Computed values

Tetrakis(tert-butoxo)hafnium adsorbed on a full inhibitor layer of acetic acid (bound by AcOH → C2H3O2* + ½ H2; 7.4 per nm²) on bare W(110) (1.48 nm² cell, gas at 10 Pa) was studied in transition-state theory on optB88-vdW//r2SCAN+rVV10 (remark: not checked against measurements; with estimated vibrations), where its log10 of the equilibrium fractional coverage by the intact molecule, ignoring reactions (250 °C) equals -8.0.

A Si$_{\mathrm{Ni}}$ center in dinickel silicide (Ni$_{2}$Si) (#62) (4c Ni position, closest atom Si at 2.29 Å) was studied in PBEsol + defect scattering theory (remark: not checked against measurements), where its residual resistivity in the dilute limit (averaged over directions) equals 20.6 μΩ cm per at.%.

Within PBEsol on r2SCAN geometries, the model's 2 Hf atoms bonded to five O and one W in the amorphous HfO2 in a stack of amorphous HfO2 between W(110) electrodes (remark: atoms' shifts narrowly missed their lab check; one small model of the interface; the stack has a lower, rebuilt form; the shift's zero is unsure by a few tenths of an eV; the frozen core made Hf's shifts 21% too large in test molecules) is found to have a mean initial-state Hf 4f binding-energy shift (relative to the mean line 3 to 5.5 Å from the metal in the amorphous HfO2) of -0.36 eV, a lowest initial-state Hf 4f binding-energy shift (relative to the mean line 3 to 5.5 Å from the metal in the amorphous HfO2) of -0.61 eV and a highest initial-state Hf 4f binding-energy shift (relative to the mean line 3 to 5.5 Å from the metal in the amorphous HfO2) of -0.10 eV.

Within DFT-r2SCAN, Hf$_{\mathrm{Si}}$-V$_{\mathrm{O}}$ in alpha-quartz silica (net charge 0 e) (remark: such values missed their lab check; the frozen core may make Si's shifts 10 to 20% too large) is found to have an initial-state Si 2p binding-energy shift from the perfect crystal (one atom 2.1 Å from the defect's centre) of -0.96 eV, an initial-state Si 2p binding-energy shift from the perfect crystal (one atom 3.4 Å from the defect's centre) of -0.18 eV, an initial-state Si 2p binding-energy shift from the perfect crystal (one atom 3.7 Å from the defect's centre) of -0.15 eV, an initial-state Si 2p binding-energy shift from the perfect crystal (one atom 3.8 Å from the defect's centre) of -0.13 eV and an initial-state Si 2p binding-energy shift from the perfect crystal (one atom 4.5 Å from the defect's centre) of -0.18 eV.

L12 Al3Zr(111) with a flat, clean surface (cell cross-section parallel to the surface: 116 Å²) was studied in DFT-r2SCAN (remark: not checked against measurements), where its fraction of reflected electrons that keep their in-plane wavevector equals 1 and its fraction of electrons reflected into another band equals 0.23.

the gas-phase reaction SiCl3(SH) → SiCl3 + SH was studied in r2SCAN-D4//PBE0-D3(BJ) (remark: not checked against measurements), where its bond dissociation enthalpy at 298 K equals 354.8 kJ/mol.

Within PBE0-D3(BJ), the gas-phase reaction PI → P + I is found to have a bond dissociation enthalpy at 298 K of 225.8 kJ/mol and a reaction entropy at 298 K and 1 bar of 88 J/(mol K).

Within optB88-vdW//r2SCAN+rVV10, the reaction [C5H7O2]* + Ru(dmbd)(CO)3 → [C5H7O2]Ru(dmbd)(CO)2* + CO (Ru(dmbd)(CO)3 = tricarbonyl(2,3-dimethylbutadiene)ruthenium) at a full inhibitor layer of acetylacetone (enol) (bound by Hacac + NH2* → C5H7O2* + NH3; 3.4 per nm²) on NH$_{2}$/NH-terminated amorphous Si$_{3}$N$_{4}$ (4.3 NH$_{2}$/nm², 4.3 NH/nm²) (cell footprint 1.16 nm²) (remark: not checked against measurements; an unconfirmed saddle; its edge-sharing tetrahedra may be unusually reactive; one patch of a glass that a learned potential made; the slab has a lower form) is found to have a transition-state energy (relative to the separated reactants) of 0.78 eV and an activation barrier (from the adsorbed state) of 1.56 eV.